DFT results

1. Au6CdAs (Pmm2, orthorhombic): r2SCAN meta-GGA ΔHf 0.0 eV atom⁻¹
2. Cd3Hg2S5 (Imm2, orthorhombic): DFT-LDA (remark: doubtful: it includes the strain energy of another functional's geometry) ΔHf -0.5 eV atom⁻¹
3. Nb2PtAl3 (P63/mmc): rev-vdW-DF2 (remark: doubtful: it includes the strain energy of another functional's geometry) ΔHf -0.7 eV atom⁻¹
4. AuBiS2 (R-3m): PBEsol+D3 (remark: doubtful: it includes the strain energy of another functional's geometry) ΔHf -0.2 eV atom⁻¹